First-principles data

ordered MoP1.5As0.5 (space group Cm), (010) face, 6.3 Å thick film
functional: DFT-PBEsol
near-Fermi-level density of states (DOS, window half-width ≈ 0.2 eV): 0.800 states/eV per atom

Nb4VMn5 (space group P4/mmm)
functional: r2SCAN+rVV10
near-Fermi-level density of states (DOS, window half-width ≈ 0.2 eV): 0.281 states/eV per atom